With DD-PBE0, we obtain for K$_{2}$FeC$_{4}$O$_{4}$ (space group Fddd, #70) a theoretical largest eigenvalue gap in the neighborhood of the Fermi level of 6.265 eV and a theoretical HOMO-LUMO gap of 6.265 eV.